Rb2LiIrI5Br in Cm by DFT (LDA) (remark: doubtful: it includes the strain energy of another functional's geometry) -> mixing energy relative to Rb2LiIrBr6 and Rb2LiIrI6 in the P-3m1 structure 1.109 meV/atom